Computed values

r²SCAN + T-matrix and Boltzmann transport run on 4H-SiC (P63mc), Cu on Si's site, 4H polytype, hexagonal (h) Si site, neutral, 3 unpaired electrons, 1e20 defects/cm³, averaged over directions (remark: this method missed its lab check; leaves out scattering by the defect's spin or reorientation) finished: reduction in lattice thermal conductivity at 300 K = 54 %, thermal resistivity increment ΔW (300 K) = 2.7 m K/kW